compound, space group, system, functional, result
RhLiZnGa, "Pm, no. 6", "+2.25% [001] uniaxial strain, lateral dimensions fixed", MVS, DOS within ~0.2 eV of EF 0.273 states/eV per atom
La2Ir4GaGe3, P-4m2, on the lattice of La2Ir4GaSi3, HSE06, DOS within ~0.2 eV of EF 0.487 states/eV per atom
Zr2MoSi2, "C2/m, no. 12", -, PBEsol, DOS within ~0.2 eV of EF 0.512 states/eV per atom; Voigt–Reuss–Hill shear modulus 89.06 GPa; isotropic Young's modulus in the Voigt–Reuss–Hill (VRH) scheme 225.8 GPa; Poisson's ratio from the Hill-averaged bulk and shear moduli 0.267; longitudinal wave velocity of the polycrystalline aggregate 6.578 km/s; transverse acoustic velocity vT in polycrystalline form 3.706 km/s
PbZn2SnSe4, "Pmmm, no. 47", at the lattice parameters of PbZn2SnS4, MVS, DOS within ~0.2 eV of EF 0.179 states/eV per atom